DFT results

1. amorphous In-Ga-Zn oxide (In:Ga:Zn = 10:1:1), In atom (bonded to 5 O at 2.10 to 2.19 Å), defect-free, quenched sample 2: r²SCAN (remark: such values missed their lab check, which had only other elements; a learned potential made the glass) C_Q(¹¹⁵In) 139 MHz, EFG asymmetry parameter η 0.48
2. ruthenium aluminide (RuAl) (Pm$\bar{3}$m), under (123)[$\bar{1}$$\bar{1}$1] shear, all other stress components relaxed: r²SCAN (remark: past the first instability in r2SCAN) lowest vibrational frequency of a small supercell strained 21% in shear (rigid translations removed, imaginary shown as negative) -1.58 THz, lowest vibrational frequency of a small supercell strained 24.5% in shear (rigid translations removed, imaginary shown as negative) -2.90 THz
3. monoclinic HfO2 (P21/c), C on O's site next to Nb on Hf's site, charge +3, at a 3-fold site of O, C1 symmetry: RPBE at r2SCAN's lattice (remark: the structure may be metastable in r2SCAN) ⟨d(C–O)⟩ over 2 O neighbors of the defect C 1.503 Å
4. solid Ti(C13H21)Cl3 (C13H21 has SMILES CCCC[c-]1c(C)c(C)c(C)c1C), molecular crystal, space group 61 (Pbca), unit cell of 8 formula units: PBE0-D4//rev-vdW-DF2 (remark: the same calculation in rev-vdW-DF2 missed its lab check on differences between like compounds) ΔE$_{sub}$ (static, no vibrations) 111.4 kJ mol⁻¹, ΔH$_{sub}$(298 K) estimated as ΔE$_{static}$ − 2RT 106.5 kJ mol⁻¹, static sublimation energy (D4 dispersion term only) 109.7 kJ mol⁻¹